When FeH₃C₄PO₄ [Cc, #9] is calculated with r²SCAN+rVV10, the EFG tensor eigenvalue Vzz for Fe is 12.9 ×10²¹ V/m², the (Vxx − Vyy)/Vzz at the Fe site is 0.08, the EFG tensor eigenvalue Vzz for P is -4.97 ×10²¹ V/m² and the (Vxx − Vyy)/Vzz at the P site is 0.14.
We ran r²SCAN + spin-orbit coupling on Mn₂CrAl [Fm3̄m, #225] and found that its μ₀M_spin is 0.88 T.
When Ba₃Ga₂Sb₄ [C2/c, #15] is calculated with r²SCAN+rVV10, the volume is 35.7 A^3/atom.
When Sc₄Mg₃Al [R3̄m, #166] is calculated with r2SCAN, the nearest-neighbour bond length d(Sc–Al) is 2.97 Å and the nearest-neighbour bond length d(Sc–Mg) is 3.01 Å.
When LaPd2Zn10 [Fmmm] is calculated with r2SCAN, the product of resistivity and electron mean free path along the least favourable axis is 13.4 ×10⁻¹⁶ Ω m².
When Ce₄N₂Se₃ [Pnma, #62] is calculated with r2SCAN, the spontaneous magnetization is 0.21 T.
We ran r2SCAN on Zr3Nb2Sn3 [P63/mcm] and found that its EFG tensor eigenvalue Vzz for Zr is -3.52 ×10²¹ V/m², its (Vxx − Vyy)/Vzz at the Zr site is 0.73, its absolute value of the nuclear quadrupole coupling constant of zirconium is 15.0 MHz, its highest pure quadrupole resonance frequency of zirconium is 4.15 MHz, its EFG tensor eigenvalue Vzz for Nb is -6.77 ×10²¹ V/m² and its (Vxx − Vyy)/Vzz at the Nb site is 0.00.
When Ce₂NpZrN₆ [P2₁/c, #14] is calculated with r2SCAN, the volume is 13.9 A^3/atom.